First-principles data

r2SCAN meta-GGA run on Mo2SbS2 (P21/m), (001) surface, ending in S over Sb and, on the other side, ending in Mo over S finished: average surface energy = 1.10 J/m², mean surface stress (fxx + fyy)/2 (tension positive) = -0.3 N/m
r2SCAN meta-GGA run on cubic SrVO3 (Pm-3m), (100) surface, ending in SrO over VO2 and, on the other side, ending in VO2 over SrO finished: average surface energy = 1.26 J/m², mean surface stress (fxx + fyy)/2 (tension positive) = 2.9 N/m
r2SCAN meta-GGA run on MgCdSi2As4 (I-4), (001) surface, ending in half a plane of CdSi over 2 As finished: average surface energy = 0.91 J/m², unoccupied surface-state position below the conduction band edge = 0.62 eV, mean surface stress (fxx + fyy)/2 (tension positive) = 1.2 N/m
r2SCAN meta-GGA run on (110) TaH surface (Cccm), TaH2-terminated, with Ta beneath and, on the other side, Ta-terminated, with TaH2 beneath finished: average surface energy = 2.45 J/m², mean surface stress (fxx + fyy)/2 (tension positive) = 1.9 N/m
r2SCAN meta-GGA run on BaPd3Sn2 (P6mm), (0001) surface, ending in half a plane of Sn over Ba and, on the other side, ending in half a plane of Sn over 3 Pd finished: average surface energy = 0.85 J/m², mean surface stress (fxx + fyy)/2 (tension positive) = 0.9 N/m
r2SCAN meta-GGA run on (0001) NiFe5O8 surface (R-3m), Ni-terminated, with Fe beneath and, on the other side, Fe-terminated, with 4 O beneath finished: average surface energy = 1.57 J/m², mean surface stress (fxx + fyy)/2 (tension positive) = -1.9 N/m
r2SCAN meta-GGA run on (10-11) MnIn4SnS8 surface (R3m), In-terminated, with Sn beneath and, on the other side, In-terminated, with 4 S beneath finished: average surface energy = 0.40 J/m², mean surface stress (fxx + fyy)/2 (tension positive) = 0.9 N/m
r2SCAN meta-GGA run on (111) Ni7Ir surface (Fm-3m), terminated by 4 Ni, with Ni3Ir beneath and, on the other side, Ni3Ir-terminated, with 4 Ni beneath finished: average surface energy = 2.10 J/m², mean surface stress (fxx + fyy)/2 (tension positive) = 2.4 N/m
r2SCAN meta-GGA run on (10-11) Mn2GeC surface (P63/mmc), Mn-terminated, with C beneath and, on the other side, Ge-terminated, with Mn and C beneath finished: average surface energy = 1.43 J/m², mean surface stress (fxx + fyy)/2 (tension positive) = 1.7 N/m
r2SCAN meta-GGA run on η-Nb3Fe3N (Fd-3m), (100) surface, ending in 4 Nb over Nb and, on the other side, ending in Nb over 2 Fe finished: average surface energy = 2.90 J/m², mean surface stress (fxx + fyy)/2 (tension positive) = 1.4 N/m
r2SCAN+U run on MnO(SO4) (C2/c), (11-1) surface, ending in O over O and O and, on the other side, ending in O over Mn finished: average surface energy = 0.38 J/m², mean surface stress (fxx + fyy)/2 (tension positive) = -0.7 N/m
r2SCAN meta-GGA run on (100) Zn4P6N12Se surface (I-43m), terminated by 4 N, with 2 Zn beneath and, on the other side, terminated by 2 N, with P4Se beneath finished: average surface energy = 2.43 J/m², mean surface stress (fxx + fyy)/2 (tension positive) = -0.6 N/m